We ran r2SCAN on the neutral point defect Li_i in triclinic Ag3As2O8 [No. 2] (26-atom cell, from the pure elements) and found that its formation energy E_f is -3.9 eV. We ran PBEsol on the neutral point defect V_Mn (14-fold site) in rhombohedral Mn3Ga4 [No. 166] (28-atom cell, Ga-rich) and found that its formation energy E_f is 0.8 eV. We ran rev-vdW-DF2 on the neutral point defect V_Pt in orthorhombic YPtSi [No. 62] (24-atom cell, from the pure elements) (remark: doubtful: it includes the strain energy of another functional's geometry) and found that its formation energy E_f is 3.2 eV. We ran r2SCAN on the neutral point defect Sr_Ba in tetragonal ordered Ba0.5Sr0.5Zn [No. 123] (32-atom cell, from the pure elements) and found that its formation energy E_f is 0.0 eV. We ran r2SCAN on a neutral Sr-on-Rh antisite in SrRhNiGa2 [I-4m2] (25-atom cell, from the pure elements) (remark: doubtful) and found that its formation energy E_f is 4.0 eV. We ran WC on the neutral point defect S_Se (site 1 of 2) in a sheet of Hf3S3Se2Te (27-atom cell, from the pure elements) (remark: doubtful: it includes the strain energy of another functional's geometry) and found that its formation energy E_f is -0.5 eV. When the neutral point defect Fe_i in tetragonal Fe5Sb4 [No. 87] (27-atom cell, Fe-rich) is calculated with PBEsol, the formation energy E_f is 0.8 eV. We ran r2SCAN on the neutral point defect Vac_Sn (12-fold site) in monoclinic ZrV6Sn4 [No. 12] (33-atom cell, from the pure elements) and found that its formation energy E_f is 3.4 eV. We ran MACE-MPA-0 (machine-learned potential) on the neutral point defect In_i in monoclinic ordered In0.5Al0.5I2 [No. 11] (24-atom cell, from the pure elements) (remark: doubtful: it includes the strain energy of another functional's geometry) and found that its formation energy E_f is 0.8 eV. We ran r2SCAN on the neutral point defect V_Ir (site 1 of 2) in rhombohedral LiIr2AgO6 [No. 146] (40-atom cell, from the pure elements) (remark: doubtful: it includes the strain energy of another functional's geometry) and found that its formation energy E_f is 2.3 eV. We ran HSE06 on the neutral point defect V_Mg in trigonal Mg3Y3CuZnGa [No. 143] (27-atom cell, from the pure elements) (remark: doubtful: it includes the strain energy of another functional's geometry) and found that its formation energy E_f is 1.7 eV. We ran optB88-vdW on the neutral point defect Hf_i in tetragonal Hf3Si2 [No. 127] (30-atom cell, Hf-rich) (remark: doubtful: it includes the strain energy of another functional's geometry) and found that its formation energy E_f is 5.7 eV. When a neutral S vacancy (site 2 of 2) in KNaLi2S2 [P4mm] (24-atom cell, from the pure elements) is calculated with r2SCAN, the formation energy E_f is 5.2 eV. When the neutral point defect V_Ti in hexagonal TiNbAlN [No. 187] (32-atom cell, from the pure elements) is calculated with r2SCAN, the formation energy E_f is 3.1 eV. We ran r²SCAN+D3(BJ)-ATM+SOC on the neutral point defect V_Ga (next to 1 As and 3 P) in orthorhombic Ga5NP2As2 [No. 44] (30-atom cell, from the pure elements) (remark: doubtful: it includes the strain energy of another functional's geometry) and found that its formation energy E_f is 3.6 eV. We ran MS0 on a neutral S vacancy (site 3 of 4) in TaNb2WS8 [P-6m2] (48-atom cell, from the pure elements) (remark: doubtful: it includes the strain energy of another functional's geometry) and found that its formation energy E_f is 2.1 eV.